Simulation summary

- clean Pd(111), surface Pd atom (bonded to 9 Pd, and to C and Al of the adsorbate; 0.2 Å above the adsorbate-free surface's top heavy atom) beside the adsorbed product of the step AlMe3 → AlMe2* + Me*, adsorbed at an areal density of 0.95/nm²: r2SCAN+rVV10 (remark: the product may have lower forms) minimum Pd–Pd bond length 2.75 Å, maximum bond distance r<sub>max</sub>(Pd–Pd) 2.91 Å, d(Pd–C_ads) 2.13 Å, d(Pd–Al_ads) 2.48 Å